NaLuRuH6 (F-43m, cubic), Hf_Lu defect, 1/4 substitution by HSE06 (remark: doubtful) -> cell spin magnetic moment 0.250 μ_B, maximum local spin moment 0.035 μ_B
MnGaGe (P4/nmm, tetragonal), Ag_Mn defect, 1/8 substitution by PBEsol (remark: doubtful) -> cell spin magnetic moment 11.39 μ_B
K2NiPbN6O12 (Fm-3, cubic), P_N defect, 1/12 substitution by r²SCAN -> cell spin magnetic moment 4 μ_B, maximum local spin moment 1.520 μ_B
MgCdZn2O4 (P-42m, tetragonal), neutral V_Mg defect, simulation box of 32 atoms by r²SCAN -> cell spin magnetic moment 2 μ_B, maximum local spin moment 0.300 μ_B
Mg2PN3 (Cmc2_1, orthorhombic), Sb_Mg defect, Sb doping level: 12.5% by LDA -> cell spin magnetic moment 0.999 μ_B, maximum local spin moment 0.245 μ_B
vanadium trichloride (P-31m, trigonal), neutral Cu_i defect, simulation box of 24 atoms by MS1 -> cell spin magnetic moment 13 μ_B, maximum local spin moment 2.026 μ_B
La2Co3NiSi4 (C222, orthorhombic), Zn_Co defect (site 1 of 3), 1/9 substitution by HSE06 (remark: doubtful) -> cell spin magnetic moment 14.06 μ_B
Zr2TiGeO8 (C222), neutral Ti interstitial, 48-atom cell by mBEEF -> cell spin magnetic moment 2 μ_B, maximum local spin moment 0.488 μ_B
Ca2Nb2O7 (Fd-3m), Te substituting for Nb, 1 in 8 by PBEsol (remark: doubtful: the moment doesn't fit the electron count, so bands are partly filled on this k-mesh) -> cell spin magnetic moment 0.549 μ_B, maximum local spin moment 0.083 μ_B
magnesium orthogermanate (Pbam, orthorhombic), neutral V_Mg defect, simulation box of 28 atoms by vdW-DF2 -> cell spin magnetic moment 2 μ_B, maximum local spin moment 0.502 μ_B
Ruddlesden-Popper Ba2ZrO4 (I4/mmm, tetragonal), Cs_Ba defect, 1/10 substitution by HSE12 (remark: doubtful) -> cell spin magnetic moment 1 μ_B
cotunnite hafnium dioxide (Pnma, orthorhombic), Ag_Hf defect, 1/8 substitution by r2SCAN+D3(BJ) -> cell spin magnetic moment 1 μ_B, maximum local spin moment 0.272 μ_B
LiNi2IO6 (R3, rhombohedral), neutral V_I defect, simulation box of 40 atoms by mTASK (remark: doubtful: the run may have ended in a false, metastable or unconverged electronic or spin state) -> cell spin magnetic moment 7 μ_B
Ba3In2WO9 (P-3m1, trigonal), neutral In_Ba defect (site 2 of 2), simulation box of 45 atoms by MGGAC -> cell spin magnetic moment 0.997 μ_B, maximum local spin moment 0.537 μ_B
BaCu3O4 (Cmmm, orthorhombic), Ge_Cu defect (site 2 of 2), 1/12 substitution by optPBE-vdW (remark: doubtful: the moment doesn't fit the electron count, so bands are partly filled on this k-mesh) -> cell spin magnetic moment 2.54 μ_B, maximum local spin moment 0.440 μ_B
NaLa2FeO6 (R-3, rhombohedral), Zr_La defect, 1/6 substitution by PBEsol -> cell spin magnetic moment 8 μ_B, maximum local spin moment 2.086 μ_B